Simulation summary

1. monoclinic Mg2Sb2O7 [C2/m, monoclinic]: HSEsol conduction-band effective mass 0.37 m₀
2. monoclinic Y3Tl3S3TeSe2 [Cm, monoclinic]: hybrid DFT (HSE06) (remark: doubtful) conduction-band effective mass 1.02 m₀
3. orthorhombic Ga2Sc2BN5 [Imm2, orthorhombic]: TASK conduction-band effective mass 0.34 m₀
4. monoclinic MnGe2I6 [C2/m, monoclinic]: r2SCAN+rVV10 conduction-band effective mass 1.32 m₀
5. Rb2CdZn2O4 [C2/m]: DFT-LDA conduction-band effective mass 0.30 m₀
6. ScLu2AlO6 [C2/m]: SG4 conduction-band effective mass 0.53 m₀
7. trigonal BaPbWO6 [P312, trigonal]: r2SCAN+rVV10 conduction-band effective mass 0.48 m₀
8. orthorhombic calcium disulphide (CaS2) [Immm, orthorhombic]: DFT (r2SCAN) conduction-band effective mass 0.34 m₀
9. cubic Ca2TiSnO6 [Fm-3m, cubic]: DFT (PBEsol) (remark: doubtful) conduction-band effective mass 2.07 m₀
10. CsMgAs [P4/nmm]: DFT (r2SCAN) conduction-band effective mass 0.42 m₀
11. CaGa2TiO6 [R3]: DFT (r2SCAN) (remark: doubtful) conduction-band effective mass 3.30 m₀
12. orthorhombic ordered Ga0.5Al0.5As0.5Sb0.5 [Pmc21, orthorhombic]: DFT (r2SCAN) conduction-band effective mass 0.09 m₀
13. tetragonal PtZnSi4N4 [P42/mcm, tetragonal]: DFT (PBEsol) conduction-band effective mass 1.37 m₀
14. hexagonal LaSH [P-6m2, hexagonal]: DFT (r2SCAN) conduction-band effective mass 0.42 m₀
15. tetragonal CsKPdBr4 [I-4m2, tetragonal]: r2SCAN-L conduction-band effective mass 1.08 m₀
16. Al3InS4Se2 [Cm]: TASK (remark: doubtful) conduction-band effective mass 0.50 m₀
17. monoclinic ordered ZnSiPSb0.5As0.5 [C2, monoclinic]: DFT-LDA (remark: doubtful) conduction-band effective mass 0.23 m₀
18. orthorhombic calcium zirconium trioxide (CaZrO3) [Cmcm, orthorhombic]: DFT (PBEsol) conduction-band effective mass 0.77 m₀
19. monoclinic PbMg5Se6 [C2/m, monoclinic]: SCAN+rVV10 conduction-band effective mass 0.41 m₀
20. monoclinic TiSiN2O [Cc, monoclinic]: DFT (r2SCAN) conduction-band effective mass 6.12 m₀
21. orthorhombic ordered Hg0.2Zn0.8S0.8Se0.2 [Imm2, orthorhombic]: DFT (r2SCAN) conduction-band effective mass 0.16 m₀
22. monoclinic MgBe3O4 [Cm, monoclinic]: DFT (r2SCAN) conduction-band effective mass 0.49 m₀
23. tetragonal AuGaSe2 [P42/m, tetragonal]: mTASK conduction-band effective mass 0.89 m₀
24. monoclinic BaCdH2O2At2 [Cm, monoclinic]: DFT (PBEsol) conduction-band effective mass 0.28 m₀